Computed values

rev-vdW-DF2 run on reaction Zr(CH3)2Cp2* → Zr(CH3)Cp2* + CH3* on Si-terminated ZrSi2(021) (axes c < a < b) (remark: the saddle is mainly another motion than the bond's breaking) finished: Zr-C distance in the transition state (breaking bond) = 2.70 Å, magnitude of the transition state's imaginary frequency (rigid slab) = 104 cm-1, net Bader charge on the adsorbate in the transition state = -0.69 e, zero-point correction to the forward barrier = -0.03 eV